DFT results

Calculations on orthorhombic AlNi4Y2Si3 (space group C222) with hybrid DFT (HSE06) yield a N(E) within ~0.4 eV of E_F of 0.422 states/eV per atom.
With DFT (r2SCAN), we obtain for the tetragonal CoTi2(101) surface (space group I4/mmm) (film 11.3 angstroms in thickness) a N(E) within ~0.2 eV of E_F of 0.715 states/eV per atom, a near-E_F spin polarization of 1.06 % and a largest atomic spin magnetic moment of 1.140 Bohr magnetons.